breakup of free BH2(PH3)⁺ into the PH3⁺ fragment ion and its neutral partner BH2 by ωB97M-V//ωB97X-D3(BJ) (remark: not checked against measurements) => 0 K dissociation energy 4.70 eV
the gas-phase dissociation CHF2CHF2⁺ → CHF2CHF + F⁺, parent molecule: 1,1,2,2-tetrafluoroethane by ωB97M-V//ωB97X-D3(BJ) (remark: not checked against measurements) => 0 K dissociation energy 11.11 eV
the gas-phase dissociation SiEt2Cl2⁺ → SiEt2Cl + Cl⁺ by ωB97M-V//ωB97X-D3(BJ) (remark: not checked against measurements) => 0 K dissociation energy 8.47 eV
gas-phase fragmentation pathway [AsCl]⁺ → [Cl]⁺ + As by ωB97M-V//ωB97X-D3(BJ) (remark: not checked against measurements) => 0 K dissociation energy 7.29 eV
Cl⁻ + SiClI2 dissociation channel of isolated SiCl2I2⁻ by ωB97M-V//ωB97X-D3(BJ) (remark: not checked against measurements) => 0 K dissociation energy 2.42 eV
Br atom loss from gas-phase AsF2Br⁻ to give AsF2⁻ by ωB97M-V//ωB97X-D3(BJ) (remark: not checked against measurements) => 0 K dissociation energy 3.05 eV
the gas-phase dissociation Ru(CO)4(PF3)⁺ → Ru(CO)3(PF3) + CO⁺ by ωB97M-V//ωB97X-D3(BJ) (remark: not checked against measurements) => 0 K dissociation energy 8.15 eV
the gas-phase dissociation Ru(PhEt)⁺ → Ru + PhEt⁺, PhEt: ethylbenzene by ωB97M-V//ωB97X-D3(BJ) (remark: not checked against measurements; an atom's spin-orbit lowering may be too small) => 0 K dissociation energy 4.55 eV
gas-phase dissociation InMe(Me-amd)⁻ → InMe⁻ + Me-amd, Me-amd: N,N'-dimethylacetamidinato by ωB97M-V//ωB97X-D3(BJ) (remark: not checked against measurements) => 0 K dissociation energy 3.05 eV
the gas-phase dissociation ZrH3Cl⁺ (rearranged) → ZrH2Cl⁺ + H by ωB97M-V//ωB97X-D3(BJ) (remark: not checked against measurements) => 0 K dissociation energy 2.25 eV
gas-phase dissociation SiH(NsBu2)⁻ → SiH⁻ + NsBu2 by ωB97M-V//ωB97X-D3(BJ) (remark: not checked against measurements; more diffuse functions might bind the anion more) => 0 K dissociation energy 2.94 eV
unimolecular gas-phase decomposition of the rearranged CFClBr2 monocation to CFBr2⁺ + Cl by ωB97M-V//ωB97X-D3(BJ) (remark: not checked against measurements) => 0 K dissociation energy 0.81 eV
gas-phase dissociation SiH2(NHtBu)2⁺ → SiH2(NHtBu) + NHtBu⁺ (rearranged) by ωB97M-V//ωB97X-D3(BJ) (remark: not checked against measurements) => 0 K dissociation energy 1.31 eV
the gas-phase dissociation Ru(CO)(CNMe)⁺ → Ru(CO)⁺ + CNMe, CNMe: methyl isocyanide by ωB97M-V//ωB97X-D3(BJ) (remark: not checked against measurements; unsure, as CCSD(T) disagrees) => 0 K dissociation energy 2.82 eV
dissociation of Mo(PF3)2⁺ into Mo(PF3)⁺ and PF3 in the gas phase by ωB97M-V//ωB97X-D3(BJ) (remark: not checked against measurements; a ground state's spin is unsure) => 0 K dissociation energy 0.86 eV
O⁻ + RhBr dissociation channel of isolated RhOBr⁻ by ωB97M-V//ωB97X-D3(BJ) (remark: not checked against measurements; unsure, as CCSD(T) disagrees) => 0 K dissociation energy 5.08 eV
the gas-phase dissociation Si(SiH3)Cl3⁻ → Si(SiH3)Cl2 + Cl⁻ by ωB97M-V//ωB97X-D3(BJ) (remark: not checked against measurements) => 0 K dissociation energy 1.64 eV
breakup of free MnI(CO)⁺ into the CO⁺ fragment ion and its neutral partner MnI by ωB97M-V//ωB97X-D3(BJ) (remark: not checked against measurements; unsure, as CCSD(T) disagrees) => 0 K dissociation energy 7.80 eV
gas-phase dissociation Ta(NMe2)⁻ → Ta⁻ + NMe2 by ωB97M-V//ωB97X-D3(BJ) (remark: not checked against measurements; an atom's spin-orbit lowering may be too small) => 0 K dissociation energy 3.78 eV
breakup of the free HfCl(NH2)⁻ ion into separated HfCl and NH2⁻ fragments by ωB97M-V//ωB97X-D3(BJ) (remark: not checked against measurements) => 0 K dissociation energy 4.52 eV
Cl⁻ + InCl2 dissociation channel of isolated InCl3⁻ by ωB97M-V//ωB97X-D3(BJ) (remark: not checked against measurements) => 0 K dissociation energy 2.53 eV
gas-phase dissociation n-C6H14⁺ → CH3CH2CHCH2CH2CH3 + H⁺, parent molecule: hexane by ωB97M-V//ωB97X-D3(BJ) (remark: not checked against measurements) => 0 K dissociation energy 7.76 eV
H⁺ loss from the rearranged gas-phase SiH2(CF3)⁺ ion to give SiH(CF3) by ωB97M-V//ωB97X-D3(BJ) (remark: not checked against measurements) => 0 K dissociation energy 9.56 eV
gas-phase fragmentation of LaOF⁺ to O⁺ and neutral LaF by ωB97M-V//ωB97X-D3(BJ) (remark: not checked against measurements; spin-contaminated) => 0 K dissociation energy 12.61 eV